First-principles data

crystal, symmetry, system, theory, remark, result
orthorhombic MoCoSi(001), #62, d_slab = 10.4 Å, revPBE, -, electronic density of states near the Fermi level (within about 0.2 eV) 0.932 states/eV per atom
In, -, "(111)-cut slab, ~8 Å thick, outermost In replaced by Nb", DFT (r2SCAN), doubtful, electronic density of states near the Fermi level (within about 0.2 eV) 1.301 states/eV per atom
Cu3Au-type AuAg3(111), -, d_slab = 7.0 Å, DFT-PBEsol, doubtful, electronic density of states near the Fermi level (within about 0.2 eV) 0.491 states/eV per atom
trigonal NiTeSe(11-20), #156, d_slab = 3.7 Å, DFT (LDA), -, electronic density of states near the Fermi level (within about 0.2 eV) 0.451 states/eV per atom
nickeline (NiAs), -, "(10-10) face, d_slab = 15.6 Å", r²SCAN+rVV10, -, electronic density of states near the Fermi level (within about 0.2 eV) 0.519 states/eV per atom
L12 Fe3Pt, Pm-3m, "(111) surface, 6.4 Å film", DFT-PBEsol, -, electronic density of states near the Fermi level (within about 0.2 eV) 1.298 states/eV per atom; maximum spin magnetic moment on a single atom 2.798 μB
TiMo, Cmmm, "(010) surface, 11.6 Å film", DFT (r2SCAN), -, electronic density of states near the Fermi level (within about 0.2 eV) 1.159 states/eV per atom
Ru2CuAl, Pmn21, -, PW91, -, electronic density of states near the Fermi level (within about 0.2 eV) 0.936 states/eV per atom
monoclinic Ni3Cd2Sn2(110), #12, d_slab = 3.9 Å, DFT (LDA), -, electronic density of states near the Fermi level (within about 0.2 eV) 0.714 states/eV per atom
hexagonal ReFe3(10-10), #194, d_slab = 8.7 Å, DFT (LDA), doubtful, electronic density of states near the Fermi level (within about 0.2 eV) 1.452 states/eV per atom
orthorhombic NbPt2Al3(110), #26, d_slab = 11.2 Å, DFT-PBE, -, electronic density of states near the Fermi level (within about 0.2 eV) 0.555 states/eV per atom
monoclinic SrLaI4(001), #15, d_slab = 9.3 Å, DFT-PBEsol, -, electronic density of states near the Fermi level (within about 0.2 eV) 0.571 states/eV per atom